{"compound": "Cu4SiGeTe6", "space_group": "Cm", "method": "SevenNet-0 (machine-learned potential)", "K_0 [GPa]": 50}